DFT results

H-capped (2×2) InP(001), reaction InCl(g) → InCl* (adsorption of a growth species), one H on each dimer, 1.39 nm² cell | RPBE//r2SCAN+rVV10 (remark: not checked against measurements) | adsorption energy (negative if bound): -0.26 eV
the gas-phase reaction Al(CH3)3 + SiCl(OSiH3)3 → Al(CH3)2Cl + Si(CH3)(OSiH3)3, second reactant: a molecular model of a chloride; surface modeled: silica | transition-state theory with Eckart tunneling on PBE0-D3(BJ)//ωB97X-D3(BJ) (remark: not checked against measurements) | base-10 logarithm of the limiting high-pressure rate constant k∞ in cm³ molecule⁻¹ s⁻¹ at 100 °C: -26.8 | base-10 logarithm of the limiting high-pressure rate constant k∞ in cm³ molecule⁻¹ s⁻¹ at 200 °C: -24.6 | base-10 logarithm of the limiting high-pressure rate constant k∞ in cm³ molecule⁻¹ s⁻¹ at 300 °C: -23.2 | base-10 logarithm of the limiting high-pressure rate constant k∞ in cm³ molecule⁻¹ s⁻¹ at 400 °C: -22.1
zinc blende GaN with Ca on 16.7% of the cation sites and Ta on 8.33% of the cation sites, stress-free, one quasi-random Ga36Ca8Ta4N48 cell | DFT-PBEsol (remark: not checked against measurements) | energy difference from the wurtzite phase, E − E_wurtzite: 83.3 meV per formula unit
adsorbed HCO on Mo(110) | rev-vdW-DF2 | q_Bader(ads): -1.18 e | work function change upon adsorption at one adsorbate per 1.12 nm²: -0.06 eV | highest harmonic vibrational frequency of the adsorbate: 2935 cm⁻¹